Computed values

When the Al_Hf-N_O associate in baddeleyite-type hafnium(IV) oxide (charge +3, at a 3-fold site of O, C1 symmetry, atom: the defect's N, with 2 O, 1 Al and 1 Hf as neighbours) is calculated with r²SCAN, the Einstein frequency along the stiffest axis (all other atoms fixed) is 999 1/cm, the ν̃_E (intermediate-stiffness axis, all other atoms fixed) is 791 1/cm and the lowest principal Einstein frequency of the atom with the rest of the lattice held fixed is 409 1/cm.
When the C_B-C_N associate in h-boron nitride (at the measured lattice, charge +1, C2v symmetry, atom: the defect's C nearest to N, with 2 N and 1 C as neighbours) is calculated with HSE06, the Einstein frequency along the stiffest axis (all other atoms fixed) is 1209 1/cm.
We ran PBEsol at r²SCAN's lattice on B on Si's site next to N on C's site in 4H-SiC (space group P63mc) (4H polytype, charge 0, C3v symmetry, atom: the defect's B, with 3 C as neighbours) and found that its Einstein frequency along the stiffest axis (all other atoms fixed) is 736 1/cm.
When the C_Si-S_Si associate in elemental silicon (charge 0, C3v symmetry, atom: the defect's S, with 3 Si as neighbours) is calculated with r²SCAN, the Einstein frequency along the stiffest axis (all other atoms fixed) is 287 1/cm, the ν̃_E (intermediate-stiffness axis, all other atoms fixed) is 286 1/cm and the lowest principal Einstein frequency of the atom with the rest of the lattice held fixed is 205 1/cm.
When the C_Si-Ga_Si associate in α-quartz silicon(IV) oxide (space group P3₂21) (charge -1, C1 symmetry, atom: the defect's C, with 4 O as neighbours) is calculated with r²SCAN, the Einstein frequency along the stiffest axis (all other atoms fixed) is 1028 1/cm, the ν̃_E (intermediate-stiffness axis, all other atoms fixed) is 912 1/cm and the lowest principal Einstein frequency of the atom with the rest of the lattice held fixed is 855 1/cm.
We ran r²SCAN on Si_Hf in hafnon (hafnium(IV) silicate) (charge -2, C1 symmetry, atom: the defect's Si, with 3 O as neighbours) and found that its Einstein frequency along the stiffest axis (all other atoms fixed) is 325 1/cm, its ν̃_E (intermediate-stiffness axis, all other atoms fixed) is 297 1/cm and its lowest principal Einstein frequency of the atom with the rest of the lattice held fixed is 262 1/cm.
When Li on Zn's site next to N on O's site in InGaZnO4 (space group P2/m) (Ga and Zn ordered in rows, charge +3, C1 symmetry, atom: the defect's Li, with 2 O, 1 N and 1 Ga as neighbours) is calculated with r²SCAN (remark: further local modes may be missing), the Einstein frequency along the stiffest axis (all other atoms fixed) is 653 1/cm, the ν̃_E (intermediate-stiffness axis, all other atoms fixed) is 587 1/cm and the lowest principal Einstein frequency of the atom with the rest of the lattice held fixed is 334 1/cm.
We ran r²SCAN on the Hᵢ-Hᵢ associate in α-aluminum(III) oxide (charge +2, C1 symmetry, atom: one of the defect's two H, with 1 O as neighbours) and found that its Einstein frequency along the stiffest axis (all other atoms fixed) is 3120 1/cm, its ν̃_E (intermediate-stiffness axis, all other atoms fixed) is 1245 1/cm and its lowest principal Einstein frequency of the atom with the rest of the lattice held fixed is 983 1/cm.
We ran r²SCAN on the V_Ga-Hᵢ associate in gallium mononitride (charge -2, Cs symmetry, atom: the defect's H, with 1 N as neighbours) and found that its Einstein frequency along the stiffest axis (all other atoms fixed) is 3131 1/cm, its ν̃_E (intermediate-stiffness axis, all other atoms fixed) is 1008 1/cm and its lowest principal Einstein frequency of the atom with the rest of the lattice held fixed is 993 1/cm.
When the Be_Al-Mg_Al associate in aluminium nitride (charge 0, C1 symmetry, atom: the defect's Be, with 3 N as neighbours) is calculated with HSE06 at r²SCAN's lattice, the Einstein frequency along the stiffest axis (all other atoms fixed) is 685 1/cm.
When P on Ge's site in diamond-cubic Ge (space group Fd-3m) (at the measured lattice, charge +1, Td symmetry, atom: the defect's P, with 4 Ge as neighbours) is calculated with r²SCAN, the Einstein frequency along the stiffest axis (all other atoms fixed) is 308 1/cm, the ν̃_E (intermediate-stiffness axis, all other atoms fixed) is 308 1/cm and the lowest principal Einstein frequency of the atom with the rest of the lattice held fixed is 308 1/cm.
We ran r²SCAN on C on O's site next to Si on Zr's site in monoclinic ZrO2 (space group P21/c) (charge +4, at a 3-fold site of O, C1 symmetry, atom: the defect's C, with 2 O and 1 Si as neighbours) and found that its Einstein frequency along the stiffest axis (all other atoms fixed) is 1255 1/cm, its ν̃_E (intermediate-stiffness axis, all other atoms fixed) is 1149 1/cm and its lowest principal Einstein frequency of the atom with the rest of the lattice held fixed is 609 1/cm.